DFT results

Formula; Space group; System; Method; γ_surf [J m-2]
cubic Al16Co7Ti6; #225; (111) slab; DFT (r2SCAN); 1.99
orthorhombic B2CoFe2; #65; (041) slab; DFT (r2SCAN); 2.33
Hg4SeS3; P3221; (10-10) surface; r²SCAN+rVV10; 0.33
monoclinic NbO4Zr; #12; (20-1) slab; r²SCAN+rVV10; 1.11